1. Ga5P3Se2S (Pmm2, No. 25): r2SCAN meta-GGA static εr 11
2. MoFeLaCaO6 (Pc, No. 7): r²SCAN+U and HSE06 static εr 31
3. moganite-type aluminum orthophosphate: r2SCAN meta-GGA static εr 4 [measured: AlPO4 (phase not stated): static permittivity = 3 (microwave dielectric ceramic)]
4. WCa2SrN4 (Pbca, No. 61): r2SCAN meta-GGA static εr 13
5. AlCu2BS4 (I-4, No. 82): r2SCAN meta-GGA static εr 9
6. EuPSe3 (P21/c, No. 14): r²SCAN+rVV10 and HSE06 static εr 9
7. InYBaO4 (P21/c, No. 14): r2SCAN meta-GGA static εr 17
8. HfPbS3 (Pnma, No. 62): r2SCAN meta-GGA static εr 24
9. V5CdK4O15Cl (P4, No. 75): r2SCAN meta-GGA static εr 15
10. zinc(II) sulfide (ZnS) (P3m1, No. 156): r2SCAN meta-GGA static εr 8 [measured: ZnS (phase not stated): static permittivity = 8.7]
11. MgGaAlS4 (Imma): r2SCAN meta-GGA static εr 12
12. mercury(II) chromate (HgCrO4) (Cmcm, No. 63): r2SCAN meta-GGA static εr 10
13. cesium tetrabromomanganate (Cs2MnBr4) (Pnma, No. 62): r²SCAN+U+rVV10 and HSE06 static εr 7
14. Ni7Ba6F26 (Immm, No. 71): r²SCAN+U and HSE06 (remark: has imaginary modes) static εr 10
15. Nb4Ti2Ba7O21 (R-3m, No. 166): r2SCAN meta-GGA static εr 50
16. BaSrAg2S2F2 (P4mm): r2SCAN meta-GGA static εr 18